crystal & symmetry & system & method & result \\
\hline
Mg3TeO6 & R-3 & - & r2SCAN+rVV10 & total magnetic moment per atom 0.00 μ_B/atom \\
Th$_{3}$Ge$_{2}$ & P4/mbm & (301) facet & DFT (r2SCAN) & specific surface energy 1.38 J/m^2 \\
Ni$_{5}$O$_{12}$As$_{2}$ & C2/m & - & DFT (r2SCAN) & incompressibility 119 GPa \\
SnCu$_{2}$Se$_{2}$S & Cmc2$_{1}$ & neutral point defect v$_\text{Se}$ & DFT (r2SCAN) & net magnetic moment of the vacancy supercell relative to the pristine supercell 0.00 μB \\
Fe₆DyGe₆ & Cmcm & - & DFT (r2SCAN) & volume per atom 14.2 Å3/atom \\
AlY$_{3}$C$_{3}$ & Pmma & - & r2SCAN+D4 & crystallographic density D$_{x}$ 4.39 g/cm^3; energy above the convex hull of competing phases -10 meV/atom; total density of states (TDOS) at E$_{F}$ 0.29 per eV per atom \\
Ni$_{3}$Co$_{8}$ & C2/m & point defect Ne$_\text{i}$ & DFT (r2SCAN) & ΔV$_{rel}$(Ne_i) 19.0 Å3; net spin moment change of the simulation cell after inserting one neon atom 0.95 μB \\
Sn$_{15}$FeBi$_{16}$O$_{56}$ & P$\bar{1}$ & - & DFT (r2SCAN) & formation energy per atom -1.60 eV per atom \\